N7 Sc6 Y1 (R$\bar{3}$m), O-for-N substitution ($\mathrm{O_{N}}$) (site 4 of 4), with 4.76% oxygen; r2SCAN; DOS near E$_F$ (about ±0.4 eV): 0.071 states/eV per atom
Pd (Fm-3m), Ir substituting for Pd, 1 in 27; LDA (remark: doubtful); DOS near E$_F$ (about ±0.4 eV): 1.571 states/eV per atom